Simulation summary

Formula	System	Functional	Isotropic ¹⁷O hyperfine constant A_iso [MHz]	¹⁷O anisotropic HFCC A_aniso (A∥ = A_iso + 2A_aniso) [MHz]	e²qQ/h for ¹⁷O [MHz]	∫(ρ↑ − ρ↓) dV over the atom's Voronoi cell [electrons]
monoclinic HfO2	Os substituting for Hf (Os_Hf), charge +2, spin 1, about C1 symmetry, nucleus: O with 1 Os at 1.97 Å and 2 Hf at 2.12 Å, 1.97 Å from the atom with the most spin	DD-PBE0 on HSE06 geometries	-4.37	-4.10	-5.75	0.055